DFT results

DFT (PBEsol) predicts that PbSi4Ge5 (No. 8) has an a-axis length of 6.919 Å, a cell parameter along the b axis of 3.995 Å and a unit cell dimension c of 16.78 Å.
DFT (PBE) gives iron replacing zirconium in cubic BaZrO3 (No. 221) (1 in 8) an a-axis length of 4.202 Å, an average of the 6 shortest interatomic distances from the doping site of 2.034 Å and a per-atom volume change ΔV/V0 of -2.017 %.